{"formula": "ZnO (wurtzite), Mg content 16.7% of cation sites", "case": "(0001) epitaxial film, biaxial strain of +2%, alloy modelled by one Zn40Mg8O48 SQS, spatially uniform P reversal passing through hexagonal BN-like layers", "xc": "DFT-PBEsol", "spontaneous polarization Ps (half the switched charge along c) [μC/cm²]": 75.6}